Task: estimate the transition-state theory on optB88-vdW//r2SCAN+rVV10 result for the reaction [C7H8N]* + MoO2Cl2 → Cl* + [C7H8N]MoO2Cl at a full inhibitor layer of p-toluidine (bound by toluidine → C7H8N* + ½ H2; 5.6 per nm²) on bare TiN(100) (1.78 nm² cell, gas at 10 Pa) (remark: not checked against measurements; from a constrained structure, not a true saddle; other bonds change too; the final products' energy is unknown; the top may be a constrained point on the way into the layer; with estimated vibrations).
Answer: log10 of the net rate per site in s⁻¹, ignoring competing reactions (250 °C) -47.9, log10 of the net rate per site in s⁻¹, ignoring competing reactions (400 °C) -37.7 and log10 of the net rate per site in s⁻¹, ignoring competing reactions (550 °C) -31.2

Task: estimate the transition-state theory on r2SCAN+rVV10 result for the reaction Ru(tmm)(CO)3 → Ru(tmm)(CO)2* + CO* (Ru(tmm)(CO)3 = tricarbonyl(trimethylenemethane)ruthenium) at a full inhibitor layer of butanoic acid (bound by nPrCOOH → C4H7O2* + ½ H2; 6.3 per nm²) on bare Ru(0001) surface (1.57 nm² cell, gas at 10 Pa) (remark: not checked against measurements; a surface atom is drawn up, over an unknown barrier; from a constrained structure, not a true saddle; the final products' energy is unknown; the inhibitors move aside, over an unknown barrier; the top may be a constrained point on the way into the layer; with estimated vibrations).
Answer: log10 of the net rate per site in s⁻¹, ignoring competing reactions (150 °C) -80.9, log10 of the net rate per site in s⁻¹, ignoring competing reactions (250 °C) -65.7 and log10 of the net rate per site in s⁻¹, ignoring competing reactions (350 °C) -55.3

Q: What does r2SCAN+rVV10 give for tetrakis(ethylmethylamido)hafnium adsorbed on amorphous SiO$_2$ with a surface F density of 4.1 nm⁻² (1.45 nm² cell) (remark: not checked against measurements; one patch of a glass that a learned potential made; the slab has a lower form)?
A: The molecular adsorption energy (negative if bound) is -1.26 eV.

Q: What does transition-state theory on optB88-vdW//r2SCAN+rVV10 give for the reaction [C4H10O3Si]H* + Hf(NMe2)4 → [C4H10O3Si]Hf(NMe2)3* + HNMe2 (Hf(NMe2)4 = tetrakis(dimethylamido)hafnium) at a full inhibitor layer of butyltrihydroxysilane (bound by Si(nBu)(OH)3 + OH* → SiC4H11O3* + H2O; 4.2 per nm²), less one molecule per cell, on amorphous HfO2 with 6.7 OH per nm² (1.19 nm² cell, gas at 10 Pa) (remark: not checked against measurements; one patch of a glass that a learned potential made; the reference layer relaxed to a lower form; with estimated vibrations)?
A: The log10 of the net rate per site in s⁻¹, ignoring competing reactions (150 °C) is 4.1, the log10 of the net rate per site in s⁻¹, ignoring competing reactions (250 °C) is 4.1 and the log10 of the net rate per site in s⁻¹, ignoring competing reactions (350 °C) is 3.6.

Task: estimate the transition-state theory on rev-vdW-DF2//r2SCAN+rVV10 result for the reaction MoCl5 → MoCl4* + Cl* at a full inhibitor layer of aniline (bound by aniline → C6H6N* + ½ H2; 3.7 per nm²), less one molecule per cell, on bare Cu(110) (1.08 nm² cell, gas at 10 Pa) (remark: not checked against measurements; other bonds change too; the inhibitors move aside, over an unknown barrier; the product can fall back, so it assumes a further step that takes 1 s; with estimated vibrations).
Answer: log10 of the net rate per site in s⁻¹, ignoring competing reactions (250 °C) -1.0, log10 of the net rate per site in s⁻¹, ignoring competing reactions (400 °C) -0.6 and log10 of the net rate per site in s⁻¹, ignoring competing reactions (550 °C) -0.4

Task: estimate the r2SCAN+rVV10 result for tricarbonyl(cycloheptatriene)molybdenum adsorbed on a full inhibitor layer of butanal (bound by butanal → C4H7O* + ½ H2; 4.0 per nm²) on bare W(110) (1.48 nm² cell) (remark: not checked against measurements).
Answer: molecular adsorption energy (negative if bound) -0.57 eV

Task: estimate the HSE06-D3(BJ)//r2SCAN+rVV10 result for the reaction Mo(PhEt)2 → Mo(PhEt)* + PhEt (Mo(PhEt)2 = bis(ethylbenzene)molybdenum) on amorphous MoO3 with 4.1 OH per nm² (a model of molybdenum's native oxide) (1.46 nm² cell) (remark: r2SCAN+rVV10 missed its lab check on barriers; a lower path may exist; from a constrained structure, not a true saddle; one patch of a glass that a learned potential made).
Answer: activation barrier (from the adsorbed state) 0.91 eV and transition-state energy (relative to the separated reactants) -1.62 eV